{"formula": "IrCo2Cu2Al5", "sg": "C2/m", "xc": "DFT (LDA)", "average DOS within approximately ±0.4 eV of the Fermi level [states/eV per atom]": 0.468}